DFT results

formula & symmetry & system & theory & remark & net reaction energy per atom removed [eV] \\
\hline
alpha-AlF3 (01-12), 6-fold coordinated site & - & reaction Al* + 3 F* + HBr(g) → Al vacancy + AlF2Br(g) + HF(g) at a top Al atom (originally bonded to 6 F), in-plane supercell area: 1.92 nm2 & ωB97M-V//r2SCAN+rVV10 & r2SCAN+rVV10 missed its lab check on which materials etch & 5.74 \\
CaF2 in its bulk form & Fm-3m & etch reaction CaF2(s) + 2 C2H6(g) → Ca(C2H5)2(g) + 2 HF(g) & rev-vdW-DF2//r2SCAN+rVV10 & only r2SCAN+rVV10 has a lab check's verdict & 9.83 \\
(110) face of alpha-PdCl2 & - & reaction Pd* + 2 Cl* + 2 Hhfac(g) → Pd vacancy + Pd(hfac)2(g) + 2 HCl(g) at a top Pd atom (originally bonded to 4 Cl), in-plane supercell area: 1.55 nm2 & RPBE//r2SCAN+rVV10 & r2SCAN+rVV10 missed its lab check on which materials etch & 1.40 \\
F-terminated m-ZrO2(-111) (18.0 F nm⁻²) & - & reaction Zr* + 4 F* + 3 HCOOH(g) → Zr vacancy + ZrF(HCOO)3(g) + 3 HF(g) at a top Zr atom (originally bonded to 6 F; already out on the surface, 6.4 Å from its lattice site), 1.33 nm² supercell with the surface rebuilt & ωB97M-V//r2SCAN+rVV10 & r2SCAN+rVV10 missed its lab check on which materials etch; the surface has many rebuilt forms, and lower ones may exist; the surface is metastable, as it has a lower form & 2.99 \\
ScF3(100) (6-fold coordinated site) & - & reaction Sc* + 3 F* + 3 SiI4(g) → Sc vacancy + ScI3(g) + 3 SiFI3(g) at a top Sc atom (originally bonded to 6 F), in-plane supercell area: 1.62 nm2 & r2SCAN+rVV10 & this method missed its lab check on which materials etch; includes a rearrangement of the surface; the vacancy's form may be peculiar to r2SCAN+rVV10 & 3.47 \\
surface-fluorinated β-Ga2O3(010), 11.6 F nm⁻² & - & reaction Ga* + 3 F* + 2 CF3COOH(g) → Ga vacancy + GaF(CF3COO)2(g) + 2 HF(g) at a top Ga atom (originally bonded to 3 F and 2 O), in-plane supercell area: 1.37 nm2 & RPBE//r2SCAN+rVV10 & r2SCAN+rVV10 missed its lab check on which materials etch; the surface is metastable, as it has a lower form & 2.14 \\
Sc2O3 in its bulk form & Ia-3 & etch reaction 1/2 Sc2O3(s) + 3 CH3OH(g) → Sc(OCH3)3(g) + 1.5 H2O(g) & HSE06-D3(BJ)//r2SCAN+rVV10 & only r2SCAN+rVV10 has a lab check's verdict & 2.90 \\
(111) facet of SrF2 & - & reaction Sr* + 2 F* + 2 pyridine(g) → Sr vacancy + SrF2(py)2(g) (py = pyridine) at a top Sr atom (originally bonded to 7 F), in-plane supercell area: 1.29 nm2 & ωB97M-V//r2SCAN+rVV10 & not checked against measurements & 5.03 \\
(111) facet of BaF2 & - & reaction Ba* + 2 F* + HCl(g) → Ba vacancy + BaFCl(g) + HF(g) at a top Ba atom (originally bonded to 7 F), in-plane supercell area: 1.48 nm2 & r2SCAN+rVV10 & this method missed its lab check on which materials etch & 5.70 \\
MnCl2 in its bulk form & R-3m & etch reaction MnCl2(s) + CH3OH(g) → MnCl(OCH3)(g) + HCl(g) & ωB97M-V//r2SCAN+rVV10 & only r2SCAN+rVV10 has a lab check's verdict & 3.37 \\
β-ZrF4(100) & - & reaction Zr* + 4 F* + iPrOH(g) → Zr vacancy + ZrF3(OiPr)(g) + HF(g) at a top Zr atom (originally bonded to 6 F), 1.54 nm² cell & ωB97M-V//r2SCAN+rVV10 & r2SCAN+rVV10 missed its lab check on which materials etch & 3.82 \\
CaO in its bulk form & Fm-3m & etch reaction CaO(s) + 2 HCOOH(g) → Ca(HCOO)2(g) + H2O(g) & rev-vdW-DF2//r2SCAN+rVV10 & only r2SCAN+rVV10 has a lab check's verdict & 0.52 \\